crystal & system & functional & remark & +1/0 transition energy with respect to the valence-band top of monoclinic HfO$_{2}$ [eV] & (+1/0) trap depth below the conduction band of monoclinic HfO$_{2}$ (E$_{C}$ − E$_{T}$) [eV] & (+1/0) charge transition level above the a-SiO$_{2}$ VBM [eV] & depth of the (+1/0) defect level below the conduction band edge of amorphous SiO$_{2}$ [eV] & 0/-1 transition energy with respect to the valence-band top of monoclinic HfO$_{2}$ [eV] & (0/-1) trap depth below the conduction band of monoclinic HfO$_{2}$ (E$_{C}$ − E$_{T}$) [eV] \\
\hline
Nb on Hf's site near the interface of monoclinic HfO2(001) on amorphous SiO2 & 1.0 Å into the monoclinic HfO2 from interface 2, at a site bonded to 7 O & HSE06 & one site in one model; this method missed its lab check & 4.13 & 1.55 & 4.74 & 2.73 & 5.13 & 0.56 \\